Calculated properties

- ZrTiPSe2 [No. 10]: r²SCAN+D3(BJ) formation enthalpy -1.4 eV/atom
- BeCu2GeTe4 [I-4]: GGA-PBEsol formation enthalpy -0.1 eV/atom
- Pb2Nb2O7 [No. 36]: HSE06 hybrid DFT formation enthalpy -2.2 eV/atom
- SnCuP [No. 189]: TM (remark: doubtful: it includes the strain energy of another functional's geometry) formation enthalpy 0.1 eV/atom
- VAl [Cmcm]: RPA@r²SCAN formation enthalpy -0.2 eV/atom
- Mg3ZnTe4 [No. 8]: BEEF-vdW formation enthalpy -0.8 eV/atom
- CaCuRuSi2 [No. 119]: r2SCAN meta-GGA formation enthalpy -0.5 eV/atom
- ScZrNi4Al2 [No. 187]: GGA-PBEsol formation enthalpy -0.6 eV/atom
- Ti5Zr [P-62m]: optB88-vdW (remark: doubtful: it includes the strain energy of another functional's geometry) formation enthalpy 0.0 eV/atom
- ScTiFe4 [No. 216]: HSE06 hybrid DFT (remark: doubtful: it includes the strain energy of another functional's geometry) formation enthalpy -0.2 eV/atom
- SrCaBi3 [C2/c]: BEEF-vdW formation enthalpy -0.6 eV/atom
- BaAs [No. 12]: HSE06 hybrid DFT (remark: doubtful: it includes the strain energy of another functional's geometry) formation enthalpy -1.2 eV/atom
- Ra2HgSeO6 [Fm-3m]: HSE06 hybrid DFT formation enthalpy -1.4 eV/atom
- IrPd2NiGe2 [P-4m2]: AM05 (remark: doubtful: it includes the strain energy of another functional's geometry) formation enthalpy -0.4 eV/atom
- Na2YBiO4 [No. 10]: SevenNet-l3i5 (machine-learned potential) formation enthalpy -2.0 eV/atom
- In2Ga2AlAs5 [No. 119]: r²SCAN+D4 (remark: doubtful: it includes the strain energy of another functional's geometry) formation enthalpy -0.4 eV/atom